Computed values

TaSi2 (#180), freestanding (10-11) thin film (t = 0.78 nm), 20-layer slab, Si-terminated on both sides, outermost Si–Si interlayer spacing 0.67 Å before relaxation / PBEsol on rescaled r2SCAN geometries (remark: this method missed its lab check on elements' work functions) / WF: 5.04 eV
gallium at the Σ17 (530)[001] symmetric tilt boundary of bcc Mo, solute concentration at the boundary of 1 atom/0.87 nm² / DFT (PBEsol) (remark: only its sign in r2SCAN was checked against measurements) / Rice-Wang change in work of separation per solute atom, solute at its most stable site on either fracture surface (negative if embrittling): -1.40 eV
Si32C16O48H32 supercell representing OSG (SiCOH) with one CH2 bridge per three oxygen bridges, reaction Si-C + CH3OH → Si-OCH3 + H-C of one molecule with one Si-C bond, site selected for a low-lying product state, Si–C distance 1.84 Å, first shell of 3 O and 1 C for the attacked Si, 2 H and 2 Si for the leaving C, Si–C–neighbor angles 106°, 111°, 117° / PBE0-D3(BJ) on r2SCAN+rVV10 geometries (remark: the glass is a bond-switching model) / calculated zone-centre energy gap of the cell prior to the molecule's arrival: 7.13 eV / calculated zone-center band gap of the supercell with the intact molecule next to the reaction site: 7.03 eV / calculated transition-state band gap at Γ: 6.62 eV / calculated Γ-point electronic gap of the cell in the reaction's final state: 7.03 eV
aqueous Si-Ge oxidation by CH3CO3H (SiGe cluster model: Si(OH)3-Ge(GeH3)3), stepwise oxidation mechanism, 3 additional explicit waters, etchant concentration 1 mol/L / PBE0-D3(BJ)/SMD//B3LYP-D4 (remark: this method missed its lab check; ωB97M-V's barriers for Ge and SiGe are far above those from measured etch rates) / maximum Gibbs energy rise from the reactants or any minimum to a later transition state at 25 °C: 67.0 kJ/mol / log10 of the Eyring rate constant per bond (s⁻¹) at 25 °C and 1 M etchant: 1.1
clean (001)-oriented monoclinic HfO2 surface, F atom (bonded to N; one of 2 alike) of intact adsorbed NF3, adsorbed at an areal density of 0.95/nm² / r2SCAN on r2SCAN+rVV10 geometries (remark: the surface is metastable, as it has a lower form; at best metastable, as a reacted form is lower) / Bader atomic charge q(F) in the electronic ground state: -0.27 e
α-cristobalite SiO2(101) with 4.9 single silanols per nm², band of the Si-O stretch of O bonded to Hf and Si (mixed with the Hf-O stretch of O bonded to Hf and Si; motion of the slab's own bonds; one mode per cell) at the reacting site after the step O-HfCl3* + HCOOH → O-HfCl2(O2CH)* + HCl (earlier: HfCl4 binds at O-H and loses Cl as HCl), 1.6 nm² cell / r2SCAN+rVV10 (remark: the product may have lower forms) / mean length of the bonds involved in the stretch: 1.617 Å / Cartesian spring constant between the bonded atoms along the internuclear axis: 24.1 eV/Å² / contribution of the assigned motion to the band: 54 %
ZnInGaO4 (R3m), Cr on In's site, ordered model, neutral, 3 unpaired electrons, 1e20 defects/cm³ / PBEsol (partly with r2SCAN force constants) + T-matrix and Boltzmann transport (remark: the same calculation in r2SCAN missed its lab check; leaves out scattering by the defect's spin or reorientation; the real, disordered material conducts heat much less well) / phonon thermal conductivity parallel to the c-axis at room temperature: 16.0 W/(m·K)
reaction Rh(acac)(cod)* + O* → Rh(CH3C(O)CHC(CH2)O)(cod)* + OH* on Rh(211), acac: acetylacetonate, cod: 1,5-cyclooctadiene / r2SCAN+rVV10//rev-vdW-DF2 (remark: the same calculation in rev-vdW-DF2 missed its lab check; the barrier may be too low, as DFT didn't follow the whole path; the barrier may be far too high, as the path may not begin at the reactant's lowest pose; the slab's lower magnetic state isn't used) / activation energy E_a (reference: reactants adsorbed separately): 1.12 eV
aqueous cleavage of the Si-O bond of SiF-O at a corner of the prism Si6O9, on the edge between its two triangles, whose other corners bear H (a cluster model of SiO2) by water (helped by H3PO4), extra explicit waters: 3, etchant: 1 M, mechanism: associative / ωB97M-V/SMD//B3LYP-D4 (remark: this method missed its lab check) / electronic complexation energy (reactant complex minus separated reactants): -27.2 kJ/mol / relative electronic energy of TS1 (Si–O bond forming, separated reactants = 0): -10.5 kJ/mol / electronic energy of the first intermediate (adduct) relative to the separated reactants: -15.6 kJ/mol / ΔE(TS2, H transfer) relative to separated reactants: -12.5 kJ/mol / E_el(INT2, adduct) − E_el(separated reactants): -19.3 kJ/mol / relative electronic energy of TS3 (Si-O bond breaking with 2 H transfers) vs. separated reactants: 19.1 kJ/mol
NiAl (#221), Ta randomly substituted for Al, 24% of Al sites or 11.8 defects per 100 total sites, initial magnetic moments parallel / r2SCAN on PBEsol geometries (remark: this functional tends to overestimate metals' moments) / mean absolute local magnetic moment: 0.01 Bohr magnetons / maximum absolute atomic magnetic moment: 0.62 Bohr magnetons
diamond cubic Si (Fd-3m), Au on Si's site next to interstitial Li, net spin 3 μB at charge +1 and 2 μB at charge 0 / r2SCAN meta-GGA (remark: the spin is unsure; a lower electronic state was found; such energies were too low in their lab check) / vertical emission energy for radiative electron capture at charge state +1: 0.61 eV / vertical absorption energy for exciting an electron from the defect at charge 0 to the conduction band: 0.75 eV / E_opt (vertical), hole photoionization to the valence band from charge +1: 0.16 eV
interstitial H in amorphous In-Zn oxide (In:Zn = 1:5) / HSE06 hybrid DFT (remark: a learned potential made the glass; not checked against measurements; the RPA puts such levels lower in energy; some of its traps are shallow in r2SCAN, and may ionise in a larger cell) / std. dev. of the charge-state transition level ε(+1/-1) over sites: 0.19 eV / standard deviation of the (+1/-1) charge transition level over sites, after any downhill hop in each charge state: 0.23 eV